Computed values

Compound	Symmetry	Case	Method	Remark	Result
Mg2Cd2Se2TeS	P1	-	AM05	-	energy of formation -0.8 eV/atom
BiSbTe5	Cm	-1% uniaxial strain along [010]	rVV10	-	volume 37 Å³/atom
Sc2Te2Se	Cc	-	evGW0@r2SCAN	-	computed smallest direct gap 1.877 eV
barium arsenide (BaAs)	P-6m2	-	SG4	without LO-TO splitting	top optical phonon 192 cm-1
NiAs-type TiS	-	-2.4% (10-10) biaxial strain	HISS	-	mean Fermi velocity 3.583 10⁵ m/s; energy relative to the unstrained cell 12.30 meV/atom; mean in-plane stress, positive in tension -6.952 GPa
Ca4Zn2NiRu3	Cm	-	DFT (r2SCAN)	-	density of states within about 0.4 eV of the Fermi level 0.564 states/eV per atom; highest zone-centre vibration of the computed cell 249.2 cm⁻¹; energy of mixing from Ca2ZnNi2 and Ca2ZnRu2 in the Immm structure 29.55 meV/atom
Mg2CdC3N6	C2/m	-	AM05	doubtful: it includes the strain energy of another functional's geometry	energy of formation -0.4 eV/atom
SnGe	P3m1	at 4.5 GPa	DFT (PBEsol)	-	volume 27 Å³/atom
cesium lithium oxide (CsLiO)	P4/nmm	-	DFT (PBEsol)	doubtful: the k-mesh, or the interpolation on it, may be too coarse	lattice thermal conductivity along the c axis at 300 K 0.293 W/(m K)
Sc-Mg-Pt-Al compound ScMgPt2Al	I-4m2	-	optPBE-vdW	without LO-TO splitting	top optical phonon 394 cm-1
VSn2S5Se	P3m1	-	rVV10	without LO-TO splitting	top optical phonon 348 cm-1
HfPt2S2Se4	Cm	-	DD-RSH-CAM	-	computed smallest direct gap 1.449 eV
Nb-Pt-Ga compound NbPt6Ga	P4/mmm	-	DFT (PBEsol)	-	density of states within about 0.2 eV of the Fermi level 0.334 states/eV per atom; shear modulus (Hill average) 95.66 GPa; Young's modulus (Hill average) 255.4 GPa; elastic constant C11 359.1 GPa; elastic constant C12 212.8 GPa; elastic constant C13 207.5 GPa
calcium rhodium gallium silicide (CaRh2GaSi)	I4mm	-	DFT (LDA)	-	density of states within about 0.2 eV of the Fermi level 0.409 states/eV per atom
Hf-Ag-Zn compound Hf4AgZn	P4/mmm	-	MACE-MPA-0 (machine-learned potential)	-	lowest optical phonon at the zone centre (negative if imaginary) 58.84 cm⁻¹
CuAlSi2O6	R32	-	HSEsol	-	computed smallest direct gap 3.227 eV
YRhC2	Amm2	-	OFR2	-	energy of formation -0.5 eV/atom
LiICl2	P6_3/mmc	-	hybrid DFT (HSE06)	-	computed band gap 1.9 eV
lithium gold hydride (LiAuH2)	R-3m	-	mBEEF	-	hole mass (harmonic mean over directions) 0.128 m_e
calcium rhodium nitride (Ca2RhN2)	I4/mmm	-	r2SCAN-L	-	volume 16 Å³/atom
Ag-In compound Ag3In	Pmm2	-	DFT (r2SCAN)	doubtful: the cells may differ in a second way, such as a distortion that only some of them made, so their differences needn't come from the stated change	electron-phonon coupling constant λ 0.316; electrons' mean free path at 300 K 18.38 nm
ZnAlBO4	I-4	-1.6% biaxial strain in the (001) plane	DFT (r2SCAN)	without LO-TO splitting	top optical phonon 939 cm-1
Na3MoO3F3	R3	-	r2SCAN0	-	computed band gap 6.6 eV
K5BrI4	I4/mmm	-	PET-MAD-S 1.6 (machine-learned potential)	-	bulk modulus 12 GPa